Calculated properties

| Compound | Symmetry | Theory | Remark | B/G | Longitudinal wave velocity [km s⁻¹] | Shear wave velocity [km s⁻¹] | Mean sound speed [km s⁻¹] | ΘD [K] | κL,min [W/(m K)] |
|---|---|---|---|---|---|---|---|---|---|
| IrRuYP2 | I-4m2 | r2SCAN | metallic, and in good metals electrons carry most of the heat | 1.83 | 5.89 | 3.31 | 3.68 | 440 | 1.1 |